Calculated properties

transition-state theory on ωB97M-V//r2SCAN+rVV10 run on amorphous SiO₂ with a methylated surface, used as a model of SiOCH, having 2.8 Si-CH₃ and 1.4 OH per square nanometer, reaction O-H* + Ru(cymene)(chd) → O-Ru(chd)(cymene·H)* (Ru(cymene)(chd) = (1,3-cyclohexadiene)(p-cymene)ruthenium) at a full inhibitor layer of (dimethylamino)trimethylsilane (bound by SiMe3(NMe2) + H* → SiC3H9* + C2H7N; 0.7 per nm²), 1.45 nm² periodic slab, gas held at 10 Pa (remark: not checked against measurements; an unconfirmed saddle; one patch of a glass that a learned potential made; the product can fall back, so it assumes a further step that takes 1 s; the slab may have a lower form; with estimated vibrations) finished: log10 of the net rate per site in s⁻¹, ignoring competing reactions (150 °C) = -24.2, log10 of the net rate per site in s⁻¹, ignoring competing reactions (250 °C) = -22.5, log10 of the net rate per site in s⁻¹, ignoring competing reactions (350 °C) = -21.5
r2SCAN with semicore states run on amorphous InGaZnO4, O atom (bonded to 2 Ga and 2 Zn at 1.89 to 2.29 Å), defect-free, quenched sample 5 (remark: such values missed their lab check; a learned potential made the glass) finished: quadrupole coupling C_Q of ¹⁷O = -1.65 MHz
HSE06 run on diamond cubic elemental silicon in Fd3̄m, No. 227, Oᵢ–Cᵢ, most favourable atomic arrangement for each defect charge finished: lowest principal value of the elastic dipole (positive if it expands the crystal) (charge +1, Fermi level at the valence band top) = -0.4 eV, middle principal value of the elastic dipole (positive if it expands the crystal) (charge +1, Fermi level at the valence band top) = 8.0 eV, highest principal value of the elastic dipole (positive if it expands the crystal) (charge +1, Fermi level at the valence band top) = 22.9 eV
r2SCAN run on hydrogen at the [11̄0] tilt Σ3 (111) symmetric coincidence-site-lattice grain boundary in BCC Mo, areal solute density 1/0.69 nm⁻² (remark: this method missed its lab check) finished: segregation energy from an interstitial site in bulk Mo (negative if bound) (most stable site) = -0.94 eV
B2GP-PLYP-D3(BJ)//ωB97X-D3(BJ) run on removal of one bromine atom from an isolated BrCN molecule to leave CN, parent molecule: cyanogen bromide (remark: not checked against measurements) finished: bond dissociation energy at 0 K = 3.89 eV
r2SCAN run on amorphous In-Ga-Zn oxide (In:Ga:Zn = 1:3:2), O atom (bonded to 1 In, 1 Ga and 1 Zn; 2.98 Å from the defect) at interstitial H (charge +1; as a hydroxyl; nearest metals Ga at 2.4 Å, Zn at 2.6 Å, In at 2.6 Å, Ga at 2.7 Å and Zn at 2.9 Å) (remark: such values missed their lab check; a learned potential made the glass) finished: quadrupole coupling C_Q of ¹⁷O = 5.03 MHz, field-gradient asymmetry η = 0.56
r2SCAN on r2SCAN+rVV10 geometries run on a free-standing (101) film of 8 cation layers cut from polar orthorhombic (Pca21) HfO2, polar axis c, at -1.5% biaxial strain, with 1 × (OH⁻ added on the positive face and H⁺ added on the negative face) per 35 Å² cell (remark: not checked against measurements; sensitive to the arrangement of H) finished: vacuum level at the polarization's positive face minus that at its negative face = 0.12 eV
r2SCAN+rVV10 run on Ru (0001), bare, (diisopropylamino)silane adsorbed on a full inhibitor layer of butanethiol (bound by BuSH → C4H9S* + ½ H2; 5.7 per nm²), less one molecule per cell,, simulation cell cross-section 1.57 nm² (remark: not checked against measurements) finished: molecular adsorption energy (negative if bound) = -0.54 eV
DD-PBE0 on HSE06 geometries run on wurtzite zinc monoxide, v_Zn–Si_Zn, charge +1, spin 1/2, about C1 symmetry, nucleus: Si with 4 O at 1.62 to 1.67 Å, part of the defect, 5.28 Å from the atom with the most spin finished: net spin on the atom (in its Voronoi cell) = 0.000 electrons
ωB97M-V/SMD//B3LYP-D4 run on NH₃ + Si(OH)₂(SiH₃)₂ reaction yielding Si(OH)₂(NH₂)(SiH₃) + SiH₄ in water, 1 M in pure H2O, no dissociation, no explicit solvent waters (remark: checked against only a few measurements) finished: Gibbs energy of reaction at 25 °C = -82.3 kJ/mol, electronic energy of reaction = -77.0 kJ/mol
transition-state theory on r2SCAN+rVV10 run on amorphous Si3N4 with 4.3 NH2 and 4.3 NH per nm², reaction [C2H3O2]* + MoOF4 → F* + [C2H3O2]MoOF3 at a full inhibitor layer of acetic acid (bound by AcOH + NH2* → C2H3O2* + NH3; 4.3 per nm²), 1.16 nm² cell, gas at 10 Pa (remark: not checked against measurements; a higher saddle may lie on the way; an unconfirmed saddle; its edge-sharing tetrahedra may be unusually reactive; one patch of a glass that a learned potential made; the slab has a lower form; with estimated vibrations) finished: log10 of the prefactor of the reaction from the adsorbed state in s⁻¹ (400 °C) = 13.2, log10 of the rate constant of the reaction from the adsorbed state in s⁻¹ (400 °C) = -1.3
harmonic transition-state theory on RPBE//rev-vdW-DF2 run on decomposition of adsorbed CH₂C to adsorbed CH₂ and adsorbed atomic carbon on Si-terminated TaSi₂(101̄2) finished: log10 of the forward rate constant in s⁻¹ (200 °C) = 1.0, log10 of the forward rate constant in s⁻¹ (300 °C) = 3.1, log10 of the forward rate constant in s⁻¹ (400 °C) = 4.5
ωB97M-V/SMD//B3LYP-D4 with no outer waters run on aqueous [Ru(C2H7NO)(H2O)4]²⁺, octahedral, singlet, ligand bound by 1 alcohol OH and 1 amine N, protonated at coordinated alcohol O; ligand, in any protonation state: ethanolamine finished: Wiberg bond order from Ru to the ligand's amine N = 0.45, Wiberg bond order from Ru to the ligand's alcohol OH = 0.30, lowest Wiberg bond order from Ru to water = 0.24, highest Wiberg bond order from Ru to water = 0.29
scalar-relativistic Hartree-Fock run on isolated neutral B–La atom pair, energy: CM frame, scattering: classical, potential: repulsive part, state: lowest found (remark: not checked against measurements) finished: momentum-transfer cross section (at 100 eV) = 2.95 Å², momentum-transfer cross section (at 300 eV) = 1.61 Å², momentum-transfer cross section (at 1000 eV) = 0.734 Å², momentum-transfer cross section (at 3000 eV) = 0.311 Å²
rev-vdW-DF2//r2SCAN+rVV10 run on adsorbed SiH₄ on an isolated S-deficient MoS₂ monolayer, one out of every 16 upper-face S atoms being absent, associative (non-dissociative) adsorption at 0.72 nm⁻² (remark: not checked against measurements) finished: adsorption energy (negative if bound) = -0.19 eV
DLPNO-CCSD(T)/CBS//B3LYP-D4 plus ωB97M-V/SMD solvation run on breaking of the Si-Ge bond in a cluster model of SiGe, SiH₂(GeH₃)-GeH₃, on reaction with F⁻ in the aqueous phase, extra explicit waters: 3, etchant: 1 M, mechanism: associative (remark: this method missed its lab check; no saddle was found, so a constrained structure stands in for it) finished: Gibbs energy of the second transition state relative to the separated reactants (Si-Ge breaks, 25 °C) = 76.9 kJ/mol, Gibbs energy of the third transition state relative to the separated reactants (Si-O forms, 25 °C) = 77.8 kJ/mol
rev-vdW-DF2 run on the reaction Ta(CH3CH(CH2)CH3)(CH3)3Cl* → Ta(CH3)3Cl* + CH3CH(CH2)CH3* on Al-terminated Al3Ta(110) (remark: this method puts whole depositions too far uphill) finished: reaction energy (each species adsorbed separately) = -1.13 eV
RPBE on rescaled r2SCAN geometries run on copper dialuminide in I4/mcm, No. 140, Ar hopping between interstitial positions (remark: not checked against measurements; the small cell strains the interstitial, raising its energy; the small cell strains the saddle, raising its energy) finished: migration barrier for diffusion along [001] (without zero-point energy) = 0.18 eV, migration barrier for diffusion along [001] (with zero-point energy from r2SCAN) = 0.17 eV
r2SCAN+rVV10 run on monoclinic ZrO₂ of space group P21/c doped with Al (12.5% of cation sites) and Ge (6.25% of cation sites), compensated by vacancies on 3.12% of O sites, cell and ions relaxed to zero stress, single Zr₂₆Al₄Ge₂O₆₂ SQS cell finished: effective coordination number of O = 3.0, mean bond length of O = 2.060 Å
LC-ωPBE-D3(BJ)/SMD//B3LYP-D4 run on reaction in which H₂O₂ oxidizes the Si-Si bond of the silicon model cluster Si(SiH₃)₂F-SiH₃ in water, with 3 extra water molecules treated explicitly, 1 mol L⁻¹ etchant, oxidation via a multistep mechanism (remark: this method missed its lab check; in ωB97M-V/SMD it lies below a neighboring minimum, so is no barrier from that side) finished: Gibbs energy of the first transition state relative to the separated reactants (Si-O forms and H transfer, 25 °C) = 41.5 kJ/mol